DFT results

- MoTiN<sub>2</sub> in P6<sub>3</sub>/mmc, #194, (0001) in-plane biaxial strain of +2%: PET-OMAD-S (machine-learned potential) strain energy per atom 14.15 meV per atom, mean in-plane stress σ<sub>∥</sub> (positive = tensile) 11.34 GPa
- ordered Hf<sub>0.25</sub>Ti<sub>0.75</sub>O<sub>2</sub> in C222, #21, (001)-plane biaxial strain: -3%, cell clamped out of plane: DFT-PBEsol strain energy per atom 29.63 meV per atom, mean in-plane stress σ<sub>∥</sub> (positive = tensile) -13.54 GPa
- Ge<sub>2</sub>SiN<sub>4</sub> in R3m, #160, (0001) in-plane biaxial strain of +1.5%: PET-OMat-S (machine-learned potential) strain energy per atom 7.957 meV per atom, mean in-plane stress σ<sub>∥</sub> (positive = tensile) 8.450 GPa
- SiO2 in P6522, -0.75% uniaxial strain along [0001]: DFT-PBEsol strain energy per atom 0.313 meV per atom, axial stress under uniaxial loading (tensile positive) -0.630 GPa
- ordered MoSe<sub>0.75</sub>Te<sub>1.25</sub> in Pm, #6, +2% strain applied along the [010] axis: rVV10 strain energy per atom 2.564 meV per atom, axial stress under uniaxial loading (tensile positive) 1.576 GPa
- Al<sub>2</sub>GaPAs<sub>2</sub> in P3m1, #156, (0001)-plane biaxial strain: +2.25%, cell clamped out of plane: rSCAN strain energy per atom 13.10 meV per atom, mean in-plane stress σ<sub>∥</sub> (positive = tensile) 4.073 GPa
- Ba4HfZr3O12 in Im-3m, +1% biaxial strain in the (001) plane: DFT (LDA) strain energy per atom 3.185 meV per atom, mean in-plane stress σ<sub>∥</sub> (positive = tensile) 3.776 GPa
- Zn<sub>2</sub>CdMgO<sub>4</sub> in Cm, #8, (001) in-plane biaxial strain of +2%: MACE-MPA-0 (machine-learned potential) strain energy per atom 4.259 meV per atom, mean in-plane stress σ<sub>∥</sub> (positive = tensile) 2.534 GPa